Simulation summary

We ran r2SCAN+SOC on W2IrPt (Cmmm) and found that its calculated bandgap energy is 0.00 eV.